Computed values

According to BEEF-vdW, HgZn5Se4Te2 in P31m (remark: doubtful: it includes the strain energy of another functional's geometry) has an energy of mixing from Hg3Se2Te and Zn3Se2Te in the P31m structure of 3.126 meV/atom.
At the r2SCAN meta-GGA level, Hg2ZnSe2Te in P1 shows an energy of mixing from Hg3Se2Te and Zn3Se2Te in the P31m structure of 5.678 meV/atom.